Simulation summary

PBEsol ΔSCF on r2SCAN+rVV10 geometries run on (101) surface of α-cristobalite SiO2 with a single-silanol density of 4.9 nm⁻², C atom (in a molecule with no bond to the surface; bonded to 2 C and N) of intact adsorbed aniline, surface coverage 0.61 nm⁻² (remark: its lab check passed, but had no case like this) finished: C 1s binding energy (referenced to the vacuum level of the adsorbate-free surface, calibrated to one measured line) = 291.57 eV
PBEsol ΔSCF on r2SCAN+rVV10 geometries run on (110) surface of molybdenum with a 2×1 superstructure of oxygen in threefold hollows at half-monolayer coverage, C atom (bonded to 3 H and C) of intact adsorbed BuOH, surface coverage 0.89 nm⁻² (remark: its lab check passed, but had no case like this; the hole is probably overscreened in this small cell) finished: binding energy E_b of the carbon 1s level with respect to the Fermi energy after calibration to one experimental line = 285.05 eV
r2SCAN ΔSCF on r2SCAN+rVV10 geometries run on pristine W(110), C atom (in C8H24N4Ta; bonded to 3 H and N; C-N 1.47 Å; one of 6 alike) of reacted Ta(NMe2)5 (split into C8H24N4Ta (on W) and C2H6N (on W)), surface coverage 0.88 nm⁻² (remark: its lab check passed, but had no case like this; other products may be lower) finished: binding energy E_b of the carbon 1s level with respect to the Fermi energy after calibration to one experimental line = 285.31 eV
PBEsol ΔSCF on r2SCAN+rVV10 geometries run on hydroxylated α-Al2O3(0001) surface with 15.3 bridging OH groups per nm², C atom (in C2H6In; bonded to 3 H and In; one of 2 alike) of the adsorbed product of the step O-H* + InMe3 → O-InMe2* + CH4, surface coverage 0.73 nm⁻² (remark: its lab check passed, but had no case like this; the product may have lower forms) finished: C 1s binding energy (referenced to the vacuum level of the adsorbate-free surface, calibrated to one measured line) = 288.28 eV
RPBE ΔSCF on r2SCAN+rVV10 geometries run on O-precovered Ru(0001) (0.25 ML, hcp sites, 2×2), C atom (bonded to 3 H and C; one of 3 alike) of intact adsorbed tBuCOOH, surface coverage 0.99 nm⁻² (remark: its lab check passed, but had no case like this; the hole is probably overscreened in this small cell; a charge-transfer final state, so the main line may lie higher) finished: binding energy E_b of the carbon 1s level with respect to the Fermi energy after calibration to one experimental line = 285.50 eV
PBEsol ΔSCF on r2SCAN+rVV10 geometries run on bare Ir(111), C atom (bonded to 2 H and 2 C; C-C 1.52 Å) of intact adsorbed BuSH, coverage 0.98 per nm² (remark: its lab check passed, but had no case like this) finished: binding energy E_b of the carbon 1s level with respect to the Fermi energy after calibration to one experimental line = 284.35 eV
r2SCAN ΔSCF on r2SCAN+rVV10 geometries run on hydroxylated monoclinic HfO2(-111), with 2.3 terminal OH and 2.3 bridging OH per nm², C atom (bonded to N and 2 C; C-N 1.35 Å, C-C 1.40 to 1.41 Å) of intact adsorbed benzotriazole, coverage 0.76 per nm² (remark: its lab check passed, but had no case like this) finished: C 1s binding energy (referenced to the vacuum level of the adsorbate-free surface, calibrated to one measured line) = 291.34 eV
r2SCAN ΔSCF on r2SCAN+rVV10 geometries run on pristine surface of amorphous InGaZnO4, C atom (bonded to 2 H, C and Al; C-C 1.54 Å, C-Al 1.95 Å) of intact adsorbed AlEt3, surface coverage 0.86 nm⁻² (remark: its lab check passed, but had no case like this; one small patch, and a learned potential made the glass; at best metastable, as a reacted form is lower) finished: C 1s binding energy (referenced to the vacuum level of the adsorbate-free surface, calibrated to one measured line) = 288.88 eV